First-principles data

GaAl3P4 (P-43m), Ce on Ga's site, an ordered alloy by HSE06 (remark: not checked against measurements) -> sole stable charge state 0.00 e
amorphous In-Ga-Zn oxide (In:Ga:Zn = 1:4:1), 13 O atoms (those within 4 Å of the defect) at an O vacancy (charge +2; the missing O was bonded to 1 In, 2 Ga and 1 Zn; nearest metals In at 2.4 Å, Ga at 2.5 Å, Zn at 2.7 Å, Ga at 2.8 Å and Zn at 3.2 Å) by r²SCAN (remark: not checked against measurements; a learned potential made the glass; includes a lasting rearrangement of the glass; without the cell's charged background, about 0.2 eV higher per unit of positive charge) -> average initial-state O 1s core-level binding energy shift relative to the same atoms in the defect-free structure -0.04 eV
scission of surface-bound Ti(C6H6)2(NH3) into surface-bound Ti(C6H6)(NH3) and C6H6 on the N/Ti termination of TiN(100) by rev-vdW-DF2 (remark: this method puts whole depositions too far uphill) -> ΔrE for separately adsorbed species -0.74 eV
amorphous In-Ga oxide (In:Ga = 3:1), In atom (with a share of the trapped electrons; neighbours O at 2.13, 2.20, 2.22 and 2.37 Å; nearest metal In at 2.88 Å; 4.44 Å from the defect) at interstitial H (charge -1; as a hydroxyl; nearest metals In at 2.5 Å, Ga at 2.7 Å, In at 2.8 Å, In at 2.8 Å and In at 3.1 Å) by r²SCAN (remark: such values missed their lab check, which had only other elements; a learned potential made the glass; metals trap two of the electrons, and in HSE06 such forms are almost never as stable as charge +1; the sign means little, as η is near 1) -> ¹¹⁵In nuclear quadrupole coupling constant (C_Q) 211 MHz, η (EFG) 0.90
the reaction O3* → O2* + O* on Ru(0001) precovered with 2.9 PF3 per nm², 1.02 nm² cell by harmonic transition-state theory on r2SCAN+rVV10//rev-vdW-DF2 (remark: the same calculation in rev-vdW-DF2 missed its lab check on clean surfaces' barriers; no saddle was found on the path) -> log₁₀ of the reaction probability per gas-surface collision at 300 °C, without blocking by the layer -0.5
gold (Fm-3m), unsupported (111) film with a thickness of 1.19 nm, made, 5-atomic-layer slab, ordered F adsorption on the top side at a coverage of 6.8 × 10¹⁴ atoms/cm², conduction along [10-1] at 300 K by RPBE on rescaled r2SCAN geometries (remark: not checked against measurements) -> ballistic Landauer conductance per unit width at μ − EF = -0.2 eV 9.34 G₀/nm, ballistic Landauer conductance per unit width at μ − EF = -0.1 eV 9.49 G₀/nm, ballistic Landauer conductance per unit width at μ − EF = +0.1 eV 10.2 G₀/nm, ballistic Landauer conductance per unit width at μ − EF = +0.2 eV 9.99 G₀/nm
Fe_6 cluster supported on a MoSe2 monolayer by r2SCAN+rVV10 (remark: this method missed its lab check; reactions weren't searched for, so a lower one may exist) -> energy difference E(surface bonds broken) − E(lowest intact form) -1.83 eV
zinc oxide, pair made of a sulfur atom occupying an oxygen lattice site and a copper atom occupying a zinc lattice site (S_O–Cu_Zn), q = +2, S = 1/2, approximately C1 symmetry by DD-PBE0 on HSE06 geometries -> total spin population on the Cu atoms 0.55 electrons, total spin population on the O atoms 0.23 electrons, total spin population on the S atoms 0.19 electrons, total spin population on the Zn atoms 0.03 electrons